First-principles data

Task: estimate the r²SCAN result for ordered In0.75Ga0.25P (I-42m).
Answer: density 4.60 g/cm³ and cohesive energy 3.35 eV/atom

Task: estimate the GGA-PBEsol result for V3B2 (P4/mbm).
Answer: density 6.02 g/cm³, energy above competing phases -49 meV/atom and states at Fermi level 0.33 per eV per atom
In experiments on it, the density is 5.787 g/cm³ (X-ray density).

Q: What does r2SCAN+rVV10 give for Ca3Si2O7 (P21/c)?
A: The density is 3.02 g/cm³, the energy above competing phases is 5 meV/atom and the cohesive energy is 6.37 eV/atom.
When it is measured, the density is 3 g/cm³ (rankinite, calculated from X-ray cell).

Q: What does r²SCAN give for Tl2Te3 (C2/c)?
A: The density is 7.56 g/cm³, the energy above competing phases is -6 meV/atom and the cohesive energy is 2.43 eV/atom.
When Tl2Te3 (monoclinic, Cc) is measured, the density is 7.988 g/cm³ (X-ray density, X-ray diffraction).

Task: estimate the r2SCAN+U result for CaVSiO5 (C2/c).
Answer: density 3.68 g/cm³ and energy above competing phases -4 meV/atom

Q: What does r²SCAN give for TlV3O8 (P21/m)?
A: The density is 4.92 g/cm³, the energy above competing phases is -9 meV/atom and the cohesive energy is 5.56 eV/atom.

Q: What does r2SCAN+rVV10 give for GaSb (P4/nmm)?
A: The density is 6.17 g/cm³, the energy above competing phases is 239 meV/atom, the cohesive energy is 2.88 eV/atom and the states at Fermi level is 0.27 per eV per atom.
As measured, GaSb (cubic, F-43m) has a density of 5.61 g/cm³. As measured, GaSb (zinc blende, F-43m) has a cohesive energy of 580 kJ/mol.

Task: estimate the r²SCAN result for PbCd2O4 (Pbam).
Answer: density 8.77 g/cm³, energy above competing phases -13 meV/atom and cohesive energy 3.48 eV/atom

Q: What does GGA-PBEsol give for rock salt LaSb?
A: The density is 6.44 g/cm³, the energy above competing phases is -179 meV/atom and the states at Fermi level is 0.13 per eV per atom.

Q: What does r2SCAN+U+rVV10 give for VMoO5 (P4/n)?
A: The density is 4.25 g/cm³ and the energy above competing phases is 21 meV/atom.

Task: estimate the r2SCAN+rVV10 result for PtIn16Ga15Sb32 (I-4m2).
Answer: density 5.77 g/cm³, energy above competing phases 48 meV/atom, cohesive energy 3.04 eV/atom and states at Fermi level 0.14 per eV per atom

Q: What does r2SCAN+U give for Li6Co5(P2O7)4 (P-1)?
A: The density is 3.43 g/cm³ and the energy above competing phases is 4 meV/atom.